Q: What does PBE0-D3(BJ)//ωB97X-D3(BJ) give for W(CO)2(N2) → W(CO)2 + N2 (gas phase) (remark: not checked against measurements)?
A: The 0 K bond dissociation energy is 1.51 eV.

Task: estimate the transition-state theory on ωB97M-V//r2SCAN+rVV10 result for the reaction AsH2C(CH3)3(g) → AsHC(CH3)3* + H* (dissociative adsorption; AsHC(CH3)3 goes to the Si atom and H to the Ge atom) at the two atoms of one dimer (bare Si and bare Ge) on 2×1-reconstructed Si(001), otherwise H-terminated (A = 2.36 nm² per surface cell) (remark: r2SCAN+rVV10 missed its lab check on barriers).
Answer: log10 k (s⁻¹) for barrier crossing from the adsorbed state, 400 °C 6.7, log10 k (s⁻¹) for barrier crossing from the adsorbed state, 600 °C 8.1, log10 k (s⁻¹) for barrier crossing from the adsorbed state, 800 °C 9.0 and log10 k (s⁻¹) for barrier crossing from the adsorbed state, 1000 °C 9.6